## W(110), with half a layer of O in threefold hollows (2×1), reaction [C4H9S]* + MoCl5 → Cl* + [C4H9S]MoCl4* at a full inhibitor layer of butanethiol (bound by BuSH → C4H9S* + ½ H2; 5.3 per nm²), less one molecule per cell,, 1.70 nm² cell, gas at 10 Pa
transition-state theory on r²SCAN+rVV10 results
remark: not checked against measurements; each molecule is taken to wait as the bound ion; from a constrained structure, not a true saddle; the adsorbed precursor is ionized, so this holds only at about one per cell; the product can fall back, so it assumes a further step that takes 1 s; the reference layer relaxed to a lower form; the top may be a constrained point on the way into the layer; with estimated vibrations
log10 of net reaction events per site per second at 250 °C, disregarding competing reactions: -1.2
log10 of net reaction events per site per second at 400 °C, disregarding competing reactions: -1.4
log10 of net reaction events per site per second at 550 °C, disregarding competing reactions: -3.3

## clean (110) surface of molybdenum, reaction MoF6 → MoF4* + F* + F* at a full inhibitor layer of butanethiol (bound by BuSH → C4H9S* + ½ H2; 5.9 per nm²), 1.54 nm² cell
rev-vdW-DF2//r²SCAN+rVV10 results
remark: not checked against measurements; the inhibitors move aside, over an unknown barrier
energy change of reaction from isolated reactants to adsorbed products: -1.05 eV

## amorphous SiO2 with 4.1 OH per nm², carrying the product of O-H* + Mo(MeCp)(CO)2(NO) → O-Mo(CO)2(NO)* + MeCpH, H2 adsorbed, 1.45 nm² cell, gas at 10 Pa
transition-state theory on r²SCAN+rVV10 results
remark: not checked against measurements; one patch of a glass that a learned potential made; the slab has a lower form
lg θeq for molecular adsorption at 250 °C, with no reactions considered: -7.7

## amorphous Ta₂O₅ with 4.7 OH per nm² on which Mo(cht)(CO)₃ has adsorbed as Mo(cht)(CO)₂* with release of CO, reaction Mo(cht)(CO)2* + H2 → Mo(cht)(CO)(H2)* + CO, 1.27 nm² cell
rev-vdW-DF2//r²SCAN+rVV10 results
remark: not checked against measurements; one patch of a glass that a learned potential made; the slab has a lower form
energy change of reaction from isolated reactants to adsorbed products: 1.06 eV
overall reaction energy, separated reactants to separated products: 1.47 eV
energy cost of desorbing the volatile by-product: 0.41 eV

## hydroxylated (0001) face of hexagonal wurtzite ZnO with OH in bridging positions at 5.6 groups per nm², reaction O-H* + HfCp(NMe2)3 → O-Hf(C5H5)(NMe2)2* + HNMe2 (HfCp(NMe2)3 = (cyclopentadienyl)tris(dimethylamido)hafnium), 1.08 nm² cell
rev-vdW-DF2//r²SCAN+rVV10 results
remark: not checked against measurements; other bonds change too; the polar slab has an unscreened field
energy change of reaction from isolated reactants to adsorbed products: -2.26 eV
overall reaction energy, separated reactants to separated products: -1.99 eV
energy cost of desorbing the volatile by-product: 0.27 eV

## clean (111) surface of copper, reaction [C4H2S]H* + RuO4 → [C4H2S]ORuO2(OH)* at a full inhibitor layer of thiophene (bound by thiophene → C4H3S* + ½ H2; 4.7 per nm²), 1.48 nm² cell
rev-vdW-DF2//r²SCAN+rVV10 results
remark: not checked against measurements
apparent barrier (transition state vs. separated reactants): -0.18 eV
energy change of reaction from isolated reactants to adsorbed products: -1.66 eV

## OH-terminated monoclinic HfO₂(1̄11) (2.3 terminal and 2.3 bridging OH nm⁻²), reaction O-H* + MoO2Cl2 → O-MoO2Cl* + HCl at a full inhibitor layer of butanethiol (bound by BuSH + OH* → C4H9S* + H2O; 3.8 per nm²), 1.31 nm² cell
optB88-vdW//r²SCAN+rVV10 results
remark: not checked against measurements; from a constrained structure, not a true saddle; the inhibitors move aside, over an unknown barrier; the products lie above the transition state
apparent barrier (transition state vs. separated reactants): 0.30 eV
transition-state destabilization by the inhibitor (positive if raised), inhibited minus uninhibited surface at their respective best sites: 1.98 eV

## clean TiN(100) surface, (ethylcyclopentadienyl)(pyrrolyl)ruthenium adsorbed on a full inhibitor layer of bis(dimethylamino)dimethylsilane (bound by SiMe2(NMe2)2 → SiC4H12N* + C2H6N*; 1.1 per nm²), less one molecule per cell,, 1.78 nm² cell, gas at 10 Pa
transition-state theory on optB88-vdW//r²SCAN+rVV10 results
remark: not checked against measurements; with estimated vibrations
lg θeq for molecular adsorption at 250 °C, with no reactions considered: 0.0

## bare Ru(0001), reaction [C4H9S]* + Ru(acac)2(CO)2 → [C4H9S]Ru(acac)2(CO)* + CO (Ru(acac)2(CO)2 = bis(acetylacetonato)dicarbonylruthenium) at a full inhibitor layer of butanethiol (bound by BuSH → C4H9S* + ½ H2; 5.7 per nm²), 1.57 nm² cell, gas at 10 Pa
transition-state theory on optB88-vdW//r²SCAN+rVV10 results
remark: not checked against measurements; from a constrained structure, not a true saddle; the final products' energy is unknown; with estimated vibrations
log10 of net reaction events per site per second at 150 °C, disregarding competing reactions: -88.1
log10 of net reaction events per site per second at 250 °C, disregarding competing reactions: -72.0
log10 of net reaction events per site per second at 350 °C, disregarding competing reactions: -61.0

## bare TiSi₂ (C54) (001), H2 adsorbed on a full inhibitor layer of butanethiol (bound by BuSH → C4H9S* + H*; 5.1 per nm²), 1.57 nm² cell
transition-state theory on optB88-vdW//r²SCAN+rVV10 results
remark: r2SCAN+rVV10 missed its lab check on layers' densities and losses; the slab has a lower form
common logarithm of k_des in s⁻¹ for the molecularly adsorbed species leaving intact at 150 °C: 12.1
common logarithm of k_des in s⁻¹ for the molecularly adsorbed species leaving intact at 250 °C: 12.0
common logarithm of k_des in s⁻¹ for the molecularly adsorbed species leaving intact at 350 °C: 12.0
common logarithm of k_des in s⁻¹ for the molecularly adsorbed species leaving intact at 450 °C: 11.9

## native oxide of tungsten, modeled as amorphous WO₃ with 4.1 OH per nm², reaction O-H* + MoO2Cl2 → O-MoO2Cl* + HCl at a full inhibitor layer of trimethoxy(propyl)silane (bound by Si(nPr)(OMe)3 + H* → SiC5H13O2* + CH4O; 2.0 per nm²), less one molecule per cell,, 1.46 nm² cell, gas at 10 Pa
transition-state theory on HSE06-D3(BJ)//r²SCAN+rVV10 results
remark: not checked against measurements; one patch of a glass that a learned potential made; the separated products may be too high; with estimated vibrations
Ea,des of the gaseous product at 400 °C (Arrhenius): 0.36 eV
log10 of the desorption rate constant of the gaseous product in s⁻¹ at 400 °C: 13.1

## disordered RuO2 layer on Ru(0001), with 3.8 OH per nm² (a model of ruthenium's native oxide), reaction O-H* + AlMe3 → O-AlMe2* + CH4 (AlMe3 = trimethylaluminium), 1.57 nm² cell
r²SCAN+rVV10 results
remark: not checked against measurements; one patch of a glass that a learned potential made; the reference surface relaxed to a lower form
energy change of reaction from isolated reactants to adsorbed products: -2.30 eV
overall reaction energy, separated reactants to separated products: -2.24 eV
E(separated products) − E(separated reactants), with the surface annealed: -2.35 eV
energy cost of desorbing the volatile by-product: 0.06 eV

## H-terminated Ge(100)-(2×1), one H per surface dimer atom, reaction Ge-H* + MoCl5 → Ge-MoCl4* + HCl, 1.28 nm² cell
rev-vdW-DF2//r²SCAN+rVV10 results
remark: r2SCAN+rVV10 missed its lab check on barriers; an electron probably moves on adsorption
energy barrier with respect to the adsorbed state: 0.53 eV

## OH/4H-SiC(0001) (one OH on every first-layer Si), reaction O-H* + Hf(NEtMe)4 → O-Hf(NEtMe)3* + HNEtMe (Hf(NEtMe)4 = tetrakis(ethylmethylamido)hafnium), 1.80 nm² cell, gas at 10 Pa
transition-state theory on optB88-vdW//r²SCAN+rVV10 results
remark: r2SCAN+rVV10 missed its lab check on sticking probabilities; on the hexagonally stacked one of this polytype's two terraces
Arrhenius Ea of the reaction from the adsorbed state at 250 °C: 0.07 eV
lg(k/s⁻¹) for the reaction starting from the adsorbed state, 250 °C: 11.8
log10 of the rate constant of the reverse reaction in s⁻¹ at 250 °C: 11.3
log10 of the reaction probability per impingement at T = 250 °C: 0.0

## non-crystalline Si₃N₄ with 4.3 surface NH₂ and 4.3 surface NH per square nanometer, reaction [C2H3O2]* + MoCp2H2 → H* + [C2H3O2]MoH(C5H5)2 (MoCp2H2 = bis(cyclopentadienyl)dihydridomolybdenum) at a full inhibitor layer of acetic acid (bound by AcOH + NH2* → C2H3O2* + NH3; 4.3 per nm²), less one molecule per cell,, 1.16 nm² cell
optB88-vdW//r²SCAN+rVV10 results
remark: not checked against measurements; a higher saddle may lie on the way; an unconfirmed saddle; its edge-sharing tetrahedra may be unusually reactive; one patch of a glass that a learned potential made; the slab has a lower form
apparent barrier (transition state vs. separated reactants): 2.00 eV
energy barrier with respect to the adsorbed state: 3.05 eV

## wurtzite CoO(0001) with 5.7 bridging OH per nm² (a model of cobalt's native oxide), reaction Mo(cht)(CO)3 → Mo(cht)(CO)2* + CO (Mo(cht)(CO)3 = tricarbonyl(cycloheptatriene)molybdenum), 1.40 nm² cell
rev-vdW-DF2//r²SCAN+rVV10 results
remark: r2SCAN+rVV10 missed its lab check on barriers; an approximate top, which may be no true saddle; includes a rearrangement of the surface; the adsorbed molecule has a nearly broken bond; the saddle may be that of another motion; this method nearly closes the oxide's gap
energy barrier with respect to the adsorbed state: 0.61 eV